Calculated properties

AgScCr2O8 in I-4m2, no. 119 / r²SCAN / effective mass of electrons 1.50 m₀
Sr(OH)I in Pnma / r²SCAN / effective mass of electrons 0.33 m₀
Sr2CrNbO6 in C2/m, no. 12 / r²SCAN+U / effective mass of electrons 0.73 m₀
CoTiTeO6 in P-31c, no. 163 / r²SCAN+U / effective mass of electrons 1.20 m₀
Tl3VF6 in R-3m, no. 166 / r²SCAN+U / effective mass of electrons 20.00 m₀
CdSnVF6 in P-31c, no. 163 / r²SCAN+U / effective mass of electrons 0.72 m₀
Hf2ON2 in C2, no. 5 / r²SCAN / effective mass of electrons 1.60 m₀
LiGaBr3 in P21/m, no. 11 / r²SCAN+rVV10 / effective mass of electrons 1.50 m₀
SrNbO2N in Ima2, no. 46 / r²SCAN / effective mass of electrons 0.35 m₀
YbAl2S4 in Cccm, no. 66 / r²SCAN / effective mass of electrons 0.67 m₀
C10H8Dy2N4O14S in C2/c, no. 15 / r²SCAN+rVV10 / effective mass of electrons 6.80 m₀
MnP2O7 in P-1, no. 2 / r²SCAN+U / effective mass of electrons 1.80 m₀
Cu2CoSnSe4 in I-4 / r²SCAN / effective mass of electrons 0.39 m₀
NaPbIn2Br6 in R3, no. 146 / r²SCAN+rVV10 / effective mass of electrons 3.00 m₀
MnIF in P21/c / r²SCAN+U+rVV10 / effective mass of electrons 7.50 m₀
TlFe2PdCl8 in C2/m, no. 12 / r²SCAN+U+rVV10 / effective mass of electrons 7.60 m₀
Ca2TmBiO6 in R3, no. 146 / r²SCAN / effective mass of electrons 0.67 m₀
RbLi2BiCl6 in R-3, no. 148 / r²SCAN+rVV10 / effective mass of electrons 1.30 m₀
Ba2CaS3 in P-3m1, no. 164 / r²SCAN+rVV10 / effective mass of electrons 0.44 m₀
AgSc5Te8 in F-43m / r²SCAN+rVV10 / effective mass of electrons 0.68 m₀
CsBiVCl6 in P312, no. 149 / r²SCAN+U+rVV10 / effective mass of electrons 5.20 m₀
β-SiB3 / r²SCAN / effective mass of electrons 0.61 m₀
Cu3PdBr8 in C2/m, no. 12 / r²SCAN+rVV10 / effective mass of electrons 5.90 m₀
Li3Ce2US6 in C2/m / r²SCAN / effective mass of electrons 0.67 m₀